Calculated properties

| crystal | system | functional | remark | e²Qq/h of ¹¹⁵In [MHz] | ηQ | net unpaired spin inside the atomic Voronoi polyhedron [electrons] | integrated s spin density inside the atomic PAW sphere [electrons] | site-projected net spin of p character (PAW sphere) [electrons] | d-projected spin magnetization within the atom's PAW sphere [electrons] |
|---|---|---|---|---|---|---|---|---|---|
| cubic In2O3 | complex formed by a carbon substitutional on oxygen and a fluorine substitutional on oxygen, charge 0, spin 1/2, about C1 symmetry, nucleus: In with 5 O at 2.18 to 2.21 Å and 1 C at 2.33 Å, 2.33 Å from the atom with the most spin | HSE06 | this charge is never the stable one | 157 | 0.28 | 0.057 | 0.016 | 0.027 | 0.015 |